formula  system  method  remark  binding energy (positive if bound) relative to interstitial H 6.3 Å into the amorphous In3GaZn2O8, Fermi level at the VBM of amorphous In3GaZn2O8 [eV]  Eb (positive if bound) vs. interstitial H 6.3 Å into amorphous In3GaZn2O8, EF at mid-gap of amorphous In3GaZn2O8 [eV]  energy to release H to an interstitial site 6.3 Å into amorphous In3GaZn2O8, Fermi level at the CBM of amorphous In3GaZn2O8 [eV]
V_O with added H near the a-HfO2/a-In3GaZn2O8 interface  2.9 Å into the a-In3GaZn2O8 from interface 1  DFT-r2SCAN  one site in one model; includes a wider rearrangement of the stack; a lower structure may be missing; the passivant doesn't stay bonded at the defect; its depth differs with its charge; not checked against measurements  -0.02  -0.02  -0.02